Calculated properties

At the G₀W₀@r2SCAN level, ordered Cs₀.₅K₁.₅Ba₄O₅ [P3̄m1, trigonal] shows a theoretical band gap by G0W0 of 2.53 eV. According to G₀W₀@r2SCAN, Pt₄Br₇F₉ [P2, monoclinic] has a theoretical band gap by G0W0 of 2.64 eV. According to G₀W₀@r2SCAN, NbO₅As [P4/n, tetragonal] has a theoretical band gap by G0W0 of 5.35 eV. According to G₀W₀@r2SCAN, GeP2S6 [R3] has a theoretical band gap by G0W0 of 1.97 eV. At the G₀W₀@r2SCAN level, ScMg₂KO₄ [P2/m, monoclinic] shows a theoretical band gap by G0W0 of 7.21 eV. At the G₀W₀@r2SCAN level, LiBa3LaTeO8 [Cmcm] shows a theoretical band gap by G0W0 of 4.91 eV. At the G₀W₀@r2SCAN level, Cs2Ba2SrO4 [R3m] shows a theoretical band gap by G0W0 of 3.00 eV. At the G₀W₀@r2SCAN level, NbVO5 [Pnma] shows a theoretical band gap by G0W0 of 3.53 eV.